compound, case, method, remark, result
HfO2 (polar orthorhombic Pca2₁) doped with La on 6.25% of the cation sublattice and charge-balanced by vacancies on 1.56% of O sites, "(111) film with ε_xx = ε_yy = -1% in the film plane, one Hf30La2O63 SQS supercell, homogeneous reversal via space group Pbcm, O atoms traversing the cation planes", r²SCAN+rVV10, not checked against measurements, "barrier height for polarization switching 148.3 meV per formula unit; energy of the switched state relative to the initial state, with the dopant sites unchanged 8.6 meV per formula unit; spontaneous polarisation along c, taken as half the switched charge 65.3 μC cm⁻²; P_s along the film normal 38.4 μC cm⁻²"
β-gallia, "nitrogen incorporated on the oxygen sublattice neighboring a gallium vacancy defect, Ga site: 4-fold O coordination, mean distance 1.84 Å, O site: 3-fold Ga coordination, mean distance 1.87 Å, net moment 0 μB (q = -2) and 1 μB (q = -3)", HSE06 hybrid DFT, one charge is never the lowest (negative U); a lower electronic state was found; the pair isn't bound at some charges; such energies were too low in their lab check, E_abs for electron photoemission to the conduction band from q = -3 (vertical) 3.42 eV
NH2NH adsorbed on Mo(110) with a precoverage of 1.1 C6H6 nm⁻², surface cell area 1.75 nm², r²SCAN+rVV10//rev-vdW-DF2, the same calculation in rev-vdW-DF2 missed its lab check on clean surfaces, formation energy ΔE_f with respect to gaseous NH3 and H2 -0.24 eV
gaseous In(NCO)2, name: bis(isocyanato)indium, binary-encounter-Bethe (BEB) theory on G0W0 levels//ωB97X-D3(BJ), this method missed its lab check, peak electron-impact TICS 13.4 Å²
single WS2 sheet, "one impact of a neutral 15 eV Ar atom, perpendicular impact 0.1 Å from the topmost atom (S), trajectory 0.10 Å from S at the top and 1.73 Å from W at −1.6 Å relative to the top, substrate T = 0 K", r²SCAN molecular dynamics, "one trajectory, not a mean", maximum depth d_max of Ar below the topmost host atom (negative above it) -1.25 Å; r_min(projectile–S) over the trajectory 1.80 Å; r_min(projectile–W) over the trajectory 3.29 Å; maximum S recoil energy in the slab 5.25 eV; maximum W recoil energy in the slab 1.64 eV
a shorted capacitor of polar (Pca21) Hf0.5Zr0.5O2 (001) between Ti-ended TiN(111) electrodes, "8 cation planes thick, ordered alloy, rock-salt TiN strained to fit the film, single domain, polarization counted from cubic fluorite, with Sn in place of all the outermost cations at its top interface, polarized away from the top interface, planes counted from the interface that the polarization points away from", r²SCAN+rVV10, not checked against measurements; an interface reacted; the film became distorted at an interface, out-of-plane polar cation–anion displacement δ_z in cation plane 2 0.07 Å; out-of-plane polar cation–anion displacement δ_z in cation plane 3 0.16 Å; out-of-plane polar cation–anion displacement δ_z in cation plane 4 0.16 Å; out-of-plane polar cation–anion displacement δ_z in cation plane 5 0.16 Å; out-of-plane polar cation–anion displacement δ_z in cation plane 6 0.17 Å; out-of-plane polar cation–anion displacement δ_z in cation plane 7 0.10 Å
(0001) face of beta-Si3N4 bearing 6.0 NH2 and 6.0 NH species per square nanometre, "Cl atom (in Cl2H3N2Si; bonded to Si; one of 2 alike) of the adsorbed product of the step N-SiCl3* + N2H4 → N-SiCl2(NHNH2)* + HCl (earlier: SiCl4 binds at N-H and loses Cl as HCl), adsorbed at an areal density of 0.67/nm²", HSE06 ΔSCF on r²SCAN+rVV10 geometries, not checked against measurements; the product may have lower forms, ΔBE(Cl 2p3/2) vs. Cl bonded to Si in SiCl4(g) -2.51 eV
zinc-blende gallium(III) antimonide, "zinc incorporated on the gallium sublattice neighboring an interstitial hydrogen atom, charge 0, C3v symmetry, local vibrational mode: the highest of 2, mainly a stretch of Sb-H", RPBE at r²SCAN's lattice, "rough, as the stretch pulls hard on its neighbours", harmonic frequency calculated in the 64-atom host supercell with one k-point 1776 cm^-1